Calculated properties

## AuIn₂ in Fm3̄m
revPBE results
density of states within about 0.2 eV of the Fermi energy: 0.354 states/eV per atom
average Fermi velocity: 11.83 10⁵ m/s

## LaAuGa in P6₃/mmc
r2SCAN meta-GGA results
density of states within about 0.2 eV of the Fermi energy: 0.747 states/eV per atom